Calculated properties

According to HSE06 hybrid DFT, Nb on Si's site in alpha-quartz SiO2 in P3221 (charge -1, spin 1, about C2 symmetry, nucleus: Nb with 4 O at 1.97 to 2.02 Å, part of the defect and with the most spin) (remark: not checked against measurements) has a quadrupole coupling eQVzz/h of ⁹³Nb of -86.5 MHz and a field-gradient asymmetry η of 0.33.